At the PBEsol ΔSCF on r2SCAN+rVV10 geometries level, a surface Ta atom (bonded to 5 N, and to 2 C of the adsorbate; 0.6 Å below the adsorbate-free surface's top heavy atom) beside intact adsorbed aniline on clean, distorted cubic TaN(100) surface (surface coverage 0.65 nm⁻²) (remark: its lab check passed, but had no case like this; the thin slab distorts; the surface is metastable, as it has a lower form; the slab is probably too thin, so it may be 0.4 eV off; its calibration, in a metal, may not carry over) shows a Ta 4f7/2 binding energy (referenced to the Fermi level, calibrated to one measured line) of 23.64 eV.